Task: estimate the r2SCAN meta-GGA result for a (101)-oriented surface of θ-CuGa2.
Answer: work function Φ 4.3 eV

Q: What does r2SCAN meta-GGA give for a (10-10)-oriented surface of Zr6PtBi2 (P-62m)?
A: The work function Φ is 3.9 eV.

Task: estimate the r2SCAN meta-GGA result for a (001)-oriented surface of Sc3AsTe3 (P21/m).
Answer: work function Φ 5.0 eV

Q: What does r2SCAN meta-GGA give for a (10-12)-oriented surface of AlB2-type BaGa2?
A: The work function Φ is 2.5 eV.

Q: What does r2SCAN meta-GGA give for a (112)-oriented surface of Sr2Zn2Al (Immm)?
A: The work function Φ is 2.9 eV.

Q: What does r2SCAN meta-GGA give for a (100)-oriented surface of W2Al (P42/mnm)?
A: The work function Φ is 4.7 eV.

Q: What does r2SCAN meta-GGA give for the (100) surface of NaPt2Zn4 (P42/mnm)?
A: The work function Φ is 3.3 eV.

Task: estimate the r2SCAN meta-GGA result for the (101) surface of Mg5Au4Ge (C2/m).
Answer: work function Φ 4.0 eV

Q: What does r2SCAN+rVV10 give for the (01-12) surface of TlSnTe2 (P-3m1)?
A: The work function Φ is 4.4 eV.

Q: What does r2SCAN meta-GGA give for the (021) surface of Ti2VPt5 (Ibam)?
A: The work function Φ is 4.8 eV.

Q: What does r2SCAN meta-GGA give for the (31-1) surface of CeCoAl (C2/m) (no spin)?
A: The work function Φ is 3.3 eV.

Task: estimate the r2SCAN meta-GGA result for a (100)-oriented surface of cubic NbC.
Answer: work function Φ 3.6 eV
As measured, NbC (Fm-3m) has a work function of 3.8 eV.

Task: estimate the r2SCAN meta-GGA result for a (11-20)-oriented surface of corundum-type Ti2O3.
Answer: work function Φ 3.7 eV
When Ti2O3 (R-3c) is measured, the work function is 3.9 eV (single crystal, (10-12) face, UHV cleaved).

Q: What does DFT (PBEsol) give for a (11-23)-oriented surface of Zr2VAl3 (R-3m)?
A: The work function Φ is 4.1 eV.

Q: What does r2SCAN meta-GGA give for a (201)-oriented surface of Sc3IrSi3 (Pnma)?
A: The work function Φ is 3.7 eV.

Task: estimate the r2SCAN meta-GGA result for the (012) surface of Mn4Al11 (P-1).
Answer: work function Φ 4.2 eV